First-principles data

| Crystal | Case | Functional | Remark | Result |
|---|---|---|---|---|
| hydroxylated rutile SnO2(110) with 4.7 terminal OH and 4.7 bridging OH per nm² | reaction OH* + EtOH → OEt* + H2O (surface group's replacement), 1.29 nm² supercell | HSE06-D3(BJ)//r²SCAN+rVV10 | not checked against measurements; sensitive to the slab's thickness | reactant adsorption energy (negative if bound) -0.75 eV; reaction energy after desorption of the gaseous product, relative to the separated reactants 0.03 eV; reaction energy for the lowest-energy site found, between separated reactants and separated products -0.08 eV; energy of reaction from isolated reactants to adsorbed products, before any product desorbs -0.56 eV; desorption energy of the volatile product 0.59 eV |
| α-cristobalite SiO2(101) terminated by 4.9 non-geminal single silanol groups per nm² | reaction O-VO(OiPr)2* + H2O → O-V(OH)2(OiPr)2* (addition across a double bond; following O-H* + VO(OiPr)3 → O-VO(OiPr)2* + iPrOH; the grafted V is bonded to one O of the surface), 1.63 nm² supercell | HSE06-D3(BJ)//r²SCAN+rVV10 | not checked against measurements | reactant adsorption energy (negative if bound) -0.72 eV; reaction energy relative to the separated reactants 0.42 eV; reaction energy at the most stable site found, from separated reactants to product 0.30 eV |
| (0001) surface of LaF3 | ligand transfer F* + Ga(CH3)3 → CH3* + GaF(CH3)2, which hands CH3 to a top La atom (originally bonded to 9 F), 1.33 nm² supercell | r²SCAN+rVV10 | not checked against measurements | reactant adsorption energy before reaction (negative means binding) -1.08 eV; energy of reaction from the isolated reactants to the adsorbed products, without desorption 0.56 eV |
| fluorinated (-111)-oriented slab of monoclinic HfO2 with 18.3 × 10¹⁴ fluorine atoms per cm² | ligand transfer F* + CH3COOH → CH3COO* + HF, which hands CH3COO to a top Hf atom (originally bonded to 5 F and 3 O), 1.31 nm² supercell | ωB97M-V//r²SCAN+rVV10 | not checked against measurements; the starting site has a lower form; the surface is metastable, as it has a lower form | reactant adsorption energy before reaction (negative means binding) -1.49 eV |
| unpassivated Si(100) with a p(2×2) buckled-dimer reconstruction | reaction SiMe3(NHSiMe3) → SiMe3* + NHSiMe3* (dissociative adsorption), cell area 1.18 nm² | r²SCAN+rVV10 | not checked against measurements | E_ads before reaction (negative = bound) -1.09 eV; reaction energy relative to the separated reactants -2.58 eV |
| (2×1)-reconstructed Ge(100) surface with each dimer atom capped by a single H | etch step (*Ge)2(*GeH)Ge(OH) + HF(g) → (*Ge)(*GeH)GeF(OH) + *GeH (HF breaking the Ge-Ge back bond), cell area 1.28 nm² | RPBE//r²SCAN+rVV10 | not checked against measurements | E_ads of the reactant (negative if bound) -0.31 eV; reaction energy from separated reactants to product 0.44 eV |
| (100) surface of LiF | ligand transfer F* + AlCl(CH3)2 → Cl* + AlF(CH3)2, which hands Cl to a top Li atom (originally bonded to 5 F), 1.18 nm² supercell | rev-vdW-DF2//r²SCAN+rVV10 | not checked against measurements | reactant adsorption energy before reaction (negative means binding) -1.19 eV; ΔEr from isolated reactants to desorbed products 0.12 eV |
| hydroxylated β-Ga2O3(010), with 5.8 terminal OH and 5.8 bridging OH per nm² | reaction O-Sn(tBu)(NMe2)2* + H2O → O-Sn(tBu)(NMe2)(OH)* + HNMe2 (co-reactant's ligand exchange; following O-H* + Sn(tBu)(NMe2)3 → O-Sn(tBu)(NMe2)2* + HNMe2; the grafted Sn is bonded to one O and one OH of the surface), 1.37 nm² cell | r²SCAN+rVV10 | not checked against measurements | reactant adsorption energy (negative if bound) -0.88 eV; reaction energy after desorption of the gaseous product, relative to the separated reactants 0.21 eV; reaction energy for the lowest-energy site found, between separated reactants and separated products -0.52 eV; energy of reaction from isolated reactants to adsorbed products, before any product desorbs -0.16 eV; desorption energy of the volatile product 0.37 eV |
| Si0.5Ge0.5(100)-(2×1):H (one H per dimer atom) | etch step (*Ge)2(*SiH)Ge• + HCl(g) → (*Ge)2(*SiH)GeCl + H(g) (the dangling bond taking Cl from HCl), cell area 1.22 nm² | RPBE//r²SCAN+rVV10 | not checked against measurements; one random arrangement of the alloy | E_ads of the reactant (negative if bound) 0.08 eV; relative energy of the separated products (separated reactants = 0) 1.04 eV; ΔE_rxn from isolated reactants to adsorbed products (before desorption) 1.08 eV; E_des of the gaseous product -0.04 eV |
| H-terminated InN(0001) | reaction Ga(C2H5)3(g) + H* → Ga(C2H5)2* + C2H6(g) (exchange with a surface group; the molecule's C atom bonds to the surface group's H atom, and the rest of the molecule stays on the surface) at a surface In atom, 75% H coverage of the top-layer atoms, lateral cell area 1.30 nm² | rev-vdW-DF2//r²SCAN+rVV10 | not checked against measurements | reactant adsorption energy (negative if bound) -1.08 eV; reaction energy after desorption of the gaseous product, relative to the separated reactants -1.73 eV; energy of reaction from isolated reactants to adsorbed products, before any product desorbs -1.90 eV; desorption energy of the volatile product 0.17 eV |
| bare (0001) face of alpha-phase Al2O3 | ligand transfer O* + TiF4 → O-TiF3* + F*, which hands F to a top Al atom (originally bonded to 3 O), 1.37 nm² supercell | rev-vdW-DF2//r²SCAN+rVV10 | not checked against measurements | reactant adsorption energy before reaction (negative means binding) -3.98 eV; reaction energy from the separated reactants to the product -4.06 eV |
| clean GaAs(111)A-(2×2) surface | reaction H2S(g) → SH* + H* (dissociative adsorption; SH goes to the Ga atom and H to the As atom) at two bonded surface atoms (bare Ga and bare As), 1.66 nm² supercell | r²SCAN+rVV10 | not checked against measurements | reactant adsorption energy (negative if bound) -0.45 eV; reaction energy relative to the separated reactants -0.68 eV |
| β-Si3N4(0001) with 6.0 NH2 and 6.0 NH per nm² | etch step (*N)2(*NH)SiBr + HF(g) → (*N)2SiBrF···*NH2 (HF adding across the Si-N back bond (to *NH)), 1.50 nm² cell | RPBE//r²SCAN+rVV10 | not checked against measurements | E_ads of the reactant (negative if bound) -0.47 eV |
| clean AlN(10-10) | reaction Al(CH3)3(g) → Al(CH3)2* + CH3* (dissociative adsorption; Al(CH3)2 goes to the N atom and CH3 to the Al atom) at two top atoms that face each other across a trough (bare Al and bare N), 1.23 nm² cell | ωB97M-V//r²SCAN+rVV10 | not checked against measurements | reactant adsorption energy (negative if bound) -3.06 eV; reaction energy relative to the separated reactants -3.40 eV |
| InF3(01-12) | ligand transfer F* + AlCl(CH3)2 → CH3* + AlFCl(CH3), which hands CH3 to a top In atom (originally bonded to 6 F; already with 2 CH3 in place of as many F), 1.17 nm² cell | HSE06-D3(BJ)//r²SCAN+rVV10 | not checked against measurements | reactant adsorption energy before reaction (negative means binding) -2.60 eV |
| hydroxylated wz-ZnO ((10-10)) with surface densities of 3.0 terminal OH, 3.0 bridging OH and 3.0 H2O per nm² | reaction O-H* + Si2Cl6 → O-Si(SiCl3)Cl2* + HCl (first ligand exchange; SiCl3 = trichlorosilyl), 1.34 nm² supercell | r²SCAN+rVV10 | not checked against measurements; that state lies past the path's highest saddle | reactant adsorption energy (negative if bound) -1.12 eV |
| diamond(100)-(2×1) with each dimer atom capped by one H | etch step (*C)2(*CH)CH + NF2(g) → (*C)2(*CH)C• + NHF2(g) (NF2• taking H), cell area 1.01 nm² | HSE06-D3(BJ)//r²SCAN+rVV10 | not checked against measurements | E_ads of the reactant (negative if bound) -0.09 eV; relative energy of the separated products (separated reactants = 0) 1.33 eV |
| rutile-type TiO2(110) fluorinated to 5.2 terminal F and 5.2 bridging F per square nanometer | etch step *TiF + HF(g) → *TiF-F + H (on 1 O) (HF splitting its H-F bond), 1.15 nm² supercell | RPBE//r²SCAN+rVV10 | not checked against measurements; sensitive to the slab's thickness; the surface is metastable, as it has a lower form | reactant adsorption energy before reaction (negative means binding) 0.04 eV; reaction energy from the separated reactants to the product 0.96 eV |
| adsorbate-free Al(111) | reaction WF6 → WF5* + F* (dissociative adsorption), 1.10 nm² supercell | RPBE//r²SCAN+rVV10 | not checked against measurements | reactant adsorption energy (negative if bound) -0.41 eV; reaction energy relative to the separated reactants -0.30 eV |
| adsorbate-free Co(0001) | reaction TiCl4 → TiCl3* + Cl* (dissociative adsorption), 0.84 nm² supercell | rev-vdW-DF2//r²SCAN+rVV10 | not checked against measurements | reactant adsorption energy (negative if bound) -2.35 eV; reaction energy relative to the separated reactants -2.28 eV; reaction energy at the most stable site found, from separated reactants to product -2.35 eV |
| otherwise clean InP(111)A (2×2) | reaction AsH2C(CH3)3(g) + CH3* → AsHC(CH3)3* + CH4(g) (exchange with a surface group; the molecule's H atom bonds to the surface group's C atom, and the rest of the molecule stays on the surface) at a surface In atom, H on an adjacent P, 1.80 nm² surface cell | ωB97M-V//r²SCAN+rVV10 | not checked against measurements | reactant adsorption energy (negative if bound) -0.89 eV; reaction energy after desorption of the gaseous product, relative to the separated reactants -1.22 eV; energy of reaction from isolated reactants to adsorbed products, before any product desorbs -1.46 eV; desorption energy of the volatile product 0.23 eV |
| 3C-SiC(001)-2×1 with the rest of the surface covered by H | reaction Si2H6(g) → SiH3* + SiH3* (dissociative adsorption) at the two atoms of one dimer (bare Si and bare Si), 1.52 nm² supercell | rev-vdW-DF2//r²SCAN+rVV10 | not checked against measurements | reactant adsorption energy (negative if bound) -0.59 eV; reaction energy relative to the separated reactants -2.76 eV |